Calculated properties

When the (111) surface of cubic AgCu₇ (space group Fm3̄m) is calculated with DFT-r2SCAN (remark: on the Cu side of (111), next to Cu), the H₂O dissociation barrier relative to the adsorbed molecule at the r2SCAN level is 1.14 eV, the activation barrier E_a for dissociative adsorption of H₂O(g) calculated with the r2SCAN functional is 0.82 eV, the E_ads(dissociated H₂O, adjacent fragments, r2SCAN) is -0.28 eV and the r2SCAN transition-state energy for H₂O dissociation is 0.822 eV.